DFT results

1. In5Ga3P3As5 (Pmm2, No. 25): r2SCAN meta-GGA calculated width of the largest electronic gap close to E_F 0.501 eV, calculated HOMO-LUMO gap 0.501 eV
2. Ga8Se5S3 (P3m1), Si substituting for Ga (site 3 of 8), 4.17% Si: PBEsol+D3(BJ) (remark: doubtful) calculated width of the largest electronic gap close to E_F 0.829 eV